Simulation summary

According to r2SCAN meta-GGA, He migration by the interstitial mechanism in Ti (space group P63/mmc) (at the highest saddle for diffusion within the (001) plane, He next to 3 Ti) has a minimum He-Ti distance of 1.90 angstrom, a distance from He to the nearest ideal Ti lattice site of 1.70 angstrom and a He jump distance of 1.82 angstrom.